LuZr3N4 in Cmmm was studied in revTPSS, where its density of states within about 0.2 eV of the Fermi level equals 0.265 states/eV per atom.
Within PBEsol, ScPdIn5 in P4/mmm is found to have a density of states within about 0.2 eV of the Fermi level of 0.398 states/eV per atom, a shear modulus (Hill average) of 28.09 GPa, a Young's modulus (Hill average) of 74.90 GPa, an elastic constant C11 of 125.9 GPa, an elastic constant C12 of 36.80 GPa and an elastic constant C13 of 57.15 GPa.
Within r2SCAN, TaCoIrAl in Pmmm (on the lattice of TaRuIrAl) is found to have a density of states within about 0.2 eV of the Fermi level of 0.358 states/eV per atom, a mean Fermi velocity of 5.207 10⁵ m/s, a spin polarisation near the Fermi level of 55.96 % and a largest spin moment on one atom of 1.579 μB.
Within PBEsol, SrRu2GeAs in I4mm (+3% biaxial strain in the (001) plane, other dimensions held) is found to have a density of states within about 0.2 eV of the Fermi level of 0.487 states/eV per atom, an energy relative to the unstrained cell of 28.24 meV/atom and a mean in-plane stress, positive in tension of 7.654 GPa.
Within rSCAN, delta′-Ti2N in I41/amd (+2% biaxial strain in the (001) plane) is found to have a density of states within about 0.2 eV of the Fermi level of 0.469 states/eV per atom.
Al7Cu in Fm-3m (in the AgAl7 lattice) was studied in r2SCAN (remark: doubtful), where its density of states within about 0.2 eV of the Fermi level equals 0.300 states/eV per atom.
C3GeSi4 in P-43m was studied in TPSS, where its density of states within about 0.2 eV of the Fermi level equals 0.139 states/eV per atom.
Within PBEsol, AuHfPt2 in I4/mmm is found to have a density of states within about 0.2 eV of the Fermi level of 0.292 states/eV per atom, a mean Fermi velocity of 6.793 10⁵ m/s, a shear modulus (Hill average) of 95.30 GPa, a Young's modulus (Hill average) of 251.2 GPa, an elastic constant C11 of 307.7 GPa and an elastic constant C12 of 189.0 GPa.